DFT results

Compound & System & Method & Remark & Result \\
\hline
Ru (0001), bare & reaction [S]* + HfCl4 → Cl* + [S]HfCl3* at a full inhibitor layer of benzenethiol (bound by PhSH → C6H5* + S* + ½ H2; 1.9 per nm²), in-plane cell area 1.57 nm² & optB88-vdW//r2SCAN+rVV10 & not checked against measurements; the separated products may be too high & reaction energy including product desorption, relative to the separated reactants 3.98 eV \\
α-alumina & P replacing O (PO), charge 0, spin 1/2, about C2 symmetry, nucleus: O with 4 Al at 1.86 to 2.03 Å, 2.73 Å from the atom with the most spin, mean of 2 alike & PBEsol on HSE06 geometries & - & ¹⁷O isotropic hyperfine coupling constant -8.10 MHz; axial component of the ¹⁷O hyperfine tensor, (A∥ − A$_{iso}$)/2 -4.44 MHz; ¹⁷O C$_Q$ 3.01 MHz; Voronoi spin population of the atom 0.029 electrons \\
AsH$_3$ on bare beta-Ga$_2$O$_3$(010) & coverage 0.73 per nm², reacted: split into AsH2 (on Ga) and H (on O), 1 As-H bond opened & r2SCAN+rVV10 & not checked against measurements; the surface is metastable, as it has a lower form; other products may be lower & reaction energy for chemisorption from the gas, with reaction at the surface (negative = exothermic) -2.36 eV \\
amorphous TiO$_2$ network & reaction Ti-O + H2 → Ti-H + H-O of one molecule with one Ti-O bond, for cleavage of one 1.87 Å bond selected for a low transition-state energy, where the attacked Ti has 5 O neighbors and the departing O has 3 Ti neighbors, with angles of 101° and 124° to the bond at that O & PBE0-D3(BJ) on r2SCAN+rVV10 geometries & a learned potential made the glass; reducing the cations instead may be far more favourable; the attacked bond doesn't fully break & theoretical transition-state band gap at Γ 4.82 eV; theoretical Γ-point band gap of the product supercell 4.69 eV \\